{"compound": "Ba2RhPtBi4", "space_group": "Amm2", "method": "r2SCAN+rVV10", "elastic constant (C44) [GPa]": 22.8, "elastic constant (C55) [GPa]": 19.5, "elastic constant (C66) [GPa]": 22.6}